Calculated properties

With r2SCAN meta-GGA, we obtain for quaternary Heusler MnCoNiSn (F4̄3m, No. 216) a mean density of states in a window of roughly ±0.2 eV centred on EF of 0.240 states/eV per atom, a Fermi velocity averaged over the Fermi surface of 7.354 10⁵ m/s, a DOS spin polarization near EF of 28.80 % and a maximum spin magnetic moment on a single atom of 3.876 μB.
With PBEsol+DMFT, we obtain for C3 Ta3 Ti2 W1 (P3m1, No. 156) a largest local d moment surviving at long times in the paramagnet of 0.098 μB, a largest instantaneous d-shell magnetic moment of 1.551 μB and a QP mass enhancement of 1.044.
Calculations on Li7 Na1 O4 (Imm2, No. 44) with DFT-LDA yield a direction-averaged hole mass mh (harmonic mean) of 1.688 mₑ.
With BLYP, we obtain for O6 Sc3 V1 (R3, No. 146) (remark: doubtful: it includes the strain energy of another functional's geometry) a ΔEf of -3.42 eV atom⁻¹.
Calculations on Al1 Pd1 Ti1 (P6₃/mmc, No. 194) with MACE-MPA-0 (machine-learned potential) (remark: without LO-TO splitting) yield a top zone-centre optical mode of 297 cm^-1.
Calculations on Al1 Zn2 (C2/m, No. 12) with r²SCAN+SOC yield a theoretical bandgap energy of 0.00 eV.
With HSE06 hybrid DFT, we obtain for Cu1 Y1 (P6₃/mmc, No. 194) (on the lattice of YPt) a net spin moment of 0.24 μB per atom.
Calculations on C6 Si1 Sn1 (P3m1, No. 156) with r2SCAN meta-GGA yield a theoretical bandgap energy of 0.00 eV.
With r²SCAN+SOC, we obtain for Ag1 In3 La2 (P3m1, No. 156) (at 6 GPa) a mean density of states in a window of roughly ±0.2 eV centred on EF of 0.169 states/eV per atom.
With MACE-MPA-0 (machine-learned potential), we obtain for C4 Si2 Ti1 V1 (P3m1, No. 156) an incompressibility of 164 GPa.
With HSE06 hybrid DFT, we obtain for Au2 Cs3 I1 (Immm, No. 71) (-3% uniaxial strain along [001]) a theoretical smallest valence-to-conduction band gap at the same k-point of 3.317 eV, a strain energy of 1.248 meV/atom and an axial stress under uniaxial loading (tensile positive) of -0.241 GPa.
Calculations on chalcopyrite zinc silicon phosphide (I4̄2d, No. 122) with HSEsol yield a theoretical smallest valence-to-conduction band gap at the same k-point of 1.879 eV. In the lab, it shows a smallest direct gap of 2.96 eV (298 K).
Calculations on Ag2 Cl1 Cs3 (P4/mmm, No. 123) with rev-vdW-DF2 yield a ΔEf of -0.68 eV atom⁻¹.
Calculations on Ba1 O9 Sr2 Y4 (R3, No. 146) with r2SCAN meta-GGA yield an εs of 16.7.
Calculations on cubic zinc telluride (-0.8% uniaxial strain along [111]) with r2SCAN meta-GGA yield a lowest q = 0 optical phonon frequency ν_opt (minus sign if imaginary) of 176.9 cm^-1, a ⟨ε∞⟩ of 7.846 and an orientationally averaged refractive index in the long-wavelength limit of 2.801. Measurements on unstrained ZnTe (F-43m) find an electronic permittivity of 7.28 (300 K). Measurements on unstrained ZnTe (sphalerite, F-43m) find a refractive index of 2.71 (298 K, average between LO phonon and gap (n infinity)).
Calculations on Ge2 La1 Pd1 Si1 (I4mm, No. 107) (+1% biaxial strain in the (100) plane) with MACE-MPA-0 (machine-learned potential) yield an average volume per atom of 20.2 Å^3/atom.
Calculations on Ca2NiPtGa (Imm2) (at 4.5 GPa) with MACE-MPA-0 (machine-learned potential) yield a lowest q = 0 optical phonon frequency ν_opt (minus sign if imaginary) of 93.79 cm^-1.
Calculations on La1 S2 Sc1 (R3̄m, No. 166) with r2SCAN meta-GGA (remark: without LO-TO splitting) yield a top zone-centre optical mode of 293 cm^-1.
With rVV10+SOC, we obtain for Re1 S2 Se4 Sn2 (P3m1, No. 156) a mean density of states in a window of roughly ±0.2 eV centred on EF of 0.402 states/eV per atom.
Calculations on Cd1 Li2 Mg1 P2 (P4̄m2, No. 115) with MACE-MPA-0 (machine-learned potential) yield a ΔEf of -0.61 eV atom⁻¹.
With GGA-PBEsol, we obtain for Bi1 F6 Fr2 Rb1 (Fm3̄m, No. 225) an incompressibility of 29 GPa.
With HSE06 hybrid DFT, we obtain for Ag1 Al1 S3 Zn1 (Cm, No. 8) an average volume per atom of 20.9 Å^3/atom.
Calculations on Ag1 Sn2 (R3̄m, No. 166) with r²SCAN+rVV10 yield a mean density of states in a window of roughly ±0.2 eV centred on EF of 0.441 states/eV per atom, a direction-averaged ωp of 8.102 eV, an ωp (basal plane) of 8.476 eV, a ħω_p,c of 7.295 eV, an orientation-averaged ρλ product of 9.511 10⁻¹⁶ Ω m² and a basal-plane ρλ of 8.745 10⁻¹⁶ Ω m².
Calculations on Al1 As1 P2 Sb2 (P3̄m1, No. 164) with r2SCAN meta-GGA (remark: doubtful: the k-mesh, or the interpolation on it, may be too coarse) yield a mean density of states in a window of roughly ±0.2 eV centred on EF of 0.347 states/eV per atom.
With MACE-MPA-0+D3(BJ) (machine-learned potential), we obtain for Ge3 O8 Zn2 (C2/m, No. 12) a Hill shear modulus of 48.58 GPa, a Young's modulus (Voigt–Reuss–Hill average) of 131.2 GPa, a Poisson's ratio from the Hill-averaged bulk and shear moduli of 0.350, a speed of sound (longitudinal, polycrystalline) of 6.068 km/s, a transverse wave speed cT in a polycrystalline solid of 2.915 km/s and a Debye temperature from elastic constants of 443.5 K.
With rVV10, we obtain for Se2 Te1 (C2, No. 5) (-1% uniaxial strain along [010]) (remark: doubtful: it relaxed to a cell whose proportions differ from the given one's by over 8%) a strain energy of 0.234 meV/atom and an axial stress under uniaxial loading (tensile positive) of -0.232 GPa.
Calculations on Ge2 O3 (R3̄, No. 148) with HSE06+BSE yield a binding energy Eb of the lowest-energy direct exciton of 0.580 eV, an E_opt (first bright exciton) of 3.965 eV and a n_BSE(589 nm) of 2.209.
With DFT-LDA, we obtain for Sr2ZnAsSb (P21/m) a ΔEf of -0.88 eV atom⁻¹.
Calculations on CaMg2Zn3 (P4/mmm) with r2SCAN meta-GGA yield a lowest q = 0 optical phonon frequency ν_opt (minus sign if imaginary) of 88.78 cm^-1.
With GGA-PBEsol, we obtain for Ta6CN5 (P-6m2) a bulk resistivity at room temperature of 23.1 μΩ·cm.
Calculations on Y₂O₂S (yttrium oxysulphide) (C2/c, No. 15) with GGA-PBEsol yield a lowest q = 0 optical phonon frequency ν_opt (minus sign if imaginary) of 82.69 cm^-1, a ⟨ε∞⟩ of 5.358 and an orientationally averaged refractive index in the long-wavelength limit of 2.315. When Y2O2S (P-3m1) is measured, the refractive index is 2.16.
Calculations on NbWV2Ge2 (P4mm) with HSE06 hybrid DFT yield an average volume per atom of 14.7 Å^3/atom.